DFT results

When ScNb5C3 (C2/m) is calculated with r2SCAN meta-GGA, the unscreened free-carrier plasma energy ħω_p is 2.87 eV, the smallest principal value of unscreened ħω_p is 2.27 eV, the lowest-energy plasmon is 20.66 eV, the solar absorptivity of the opaque material is 45 %, the T_lum (film thickness 10 nm) is 23 % and the width of the hyperbolic region is 0.00 eV. We ran r2SCAN+U on Ga₂MnTeO₈ (Cmmm) and found that its average on-site plus induced spin moment μ_s per Mn is 3 Bohr magnetons. We ran r2SCAN meta-GGA on Hf₂ON₂ (P1) and found that its Pugh's ductility index (B/G) is 2.09, its longitudinal elastic wave velocity (v_l) is 5.93 km s⁻¹, its shear sound velocity is 3.21 km s⁻¹, its average sound velocity is 3.58 km s⁻¹, its θ_D is 456 K and its minimum lattice thermal conductivity is 1.3 W/(m·K). When V₇Si (I4/mmm) is calculated with r2SCAN meta-GGA, the first-neighbor distance r(V–V) is 2.54 Å and the distance between the nearest vanadium and silicon atoms is 2.59 Å. When C4H4CdN10 (Pbcn) is calculated with r2SCAN+rVV10, the convex hull distance ΔE_hull is 155 meV atom⁻¹, the crystal binding energy relative to isolated atoms is 4.70 eV atom⁻¹ and the volumetric mass density is 2.57 g/cm³. When Cr2CoRu (Pmmm) is calculated with r2SCAN meta-GGA, the plasma frequency is 4.74 eV, the v_F,rms is 2.95 ×10⁵ m/s, the ρ_0λ product is 7.34 ×10⁻¹⁶ Ω m², the minimum plasma frequency is 4.29 eV, the maximum Drude plasma frequency is 5.07 eV and the ρλ product along the best axis is 6.68 ×10⁻¹⁶ Ω m². We ran r2SCAN meta-GGA on RuZnSr₂O₅ (Cmc2₁) and found that its convex hull distance ΔE_hull is 63 meV atom⁻¹, its crystal binding energy relative to isolated atoms is 4.97 eV atom⁻¹ and its volumetric mass density is 5.94 g/cm³. We ran r2SCAN meta-GGA on NbRbF₆ (R3̄) and found that its electron band mass is 26.00 mₑ. When Al4SnS7 (Pc) is calculated with r2SCAN meta-GGA, the energy separation between the two highest valence bands is 0.00 eV. When MnN₂F₂ (C2/m) is calculated with r2SCAN+rVV10 shifted to the HSE06 gap, the refractive index n_b at 589 nm is 1.43, the n (λ = 589 nm, E at 19° to a) is 1.43 and the n at 589 nm along the indicatrix axis 15° from the crystallographic c axis is 1.54. We ran r2SCAN meta-GGA on Fe₅Hf₃P₄ (Pm) and found that its distance between the nearest iron and phosphorus atoms is 2.20 Å and its distance between the nearest hafnium and phosphorus atoms is 2.60 Å. We ran r2SCAN meta-GGA on La2CoRuGe2 (P-4m2) and found that its average QTAIM charge of La is 1.24 e, its average QTAIM charge of Co is -0.30 e, its average QTAIM charge of Ru is -0.73 e and its average QTAIM charge of Ge is -0.73 e. We ran r2SCAN meta-GGA on Hf2GeSi (P21/m) and found that its V_zz(Ge) is -6.16 ×10²¹ V/m², its asymmetry parameter η of the Ge EFG tensor is 0.94, its magnitude of the Ge quadrupole coupling constant is 29.2 MHz, its Ge NQR frequency ν_NQR (highest line) is 4.50 MHz, its V_zz(Si) is -1.95 ×10²¹ V/m² and its asymmetry parameter η of the Si EFG tensor is 0.08. When W₂FeLiO₈ (C2/c) is calculated with r2SCAN+U, the elastic constant C11 is 197 GPa, the elastic constant C12 is 74.2 GPa, the elastic constant C13 is 75.0 GPa, the elastic constant C22 is 185 GPa, the elastic constant C23 is 75.8 GPa and the elastic constant C33 is 255 GPa. We ran r2SCAN+rVV10 on GaNi₅Se₂ (I4/mmm) and found that its d ln M/d ln V is 2.30 and its inverse volume compressibility is 52.2 GPa. We ran r2SCAN+rVV10 on Cd₃AsCl₃ (Pnma) and found that its electron band mass is 0.23 mₑ.